Simulation summary

Task: estimate the result of a mean-field microkinetic model on rev-vdW-DF2 (worse than guessing on published processes) for thermal ALD of Ni on Ni(111) from Ni(iPr-dad)2, then O3 (doses: 10 Pa for 2 s then 100 Pa for 10 s, with 5 s purges, iPr-dad: 1,4-diisopropyl-1,4-diazabutadiene) (remark: this model missed its lab check; the growth of metal is probably false, as such processes give oxides; may miss an oxide, with no Hubbard U; the model has no sink for the precursor's carbon, so any that stays limits growth; saturation is unsure, as dense layers rebuild the surface; no growth of Ni, with solid C favoured; that may be false, as this functional puts deposition too far uphill).
Answer: net Ni atom uptake per ALD cycle at 100 °C 0.00 atoms/nm²

Q: What does a mean-field microkinetic model on r²SCAN+rVV10//rev-vdW-DF2 (worse than guessing on published processes) give for Ni(Me-amd)2/SiH3N(CH3)2 thermal ALD of NiSi on Ni/Si-terminated NiSi(010) (b < a < c setting) (doses: 10 Pa for 2 s then 100 Pa for 10 s, with 5 s purges, Me-amd: N,N'-dimethylacetamidinate) (remark: this model missed its lab check; growth from the precursor alone may be false; the precursor already loosens a ligand as it lands; the model has no sink for the precursor's carbon, so any that stays limits growth; saturation is unsure, as dense layers rebuild the surface; self-limited growth, with solid Si3N4 favoured)?
A: The net Ni atom uptake per ALD cycle at 100 °C is 0.43 atoms/nm² and the net Si atom uptake per ALD cycle at 100 °C is 0.34 atoms/nm².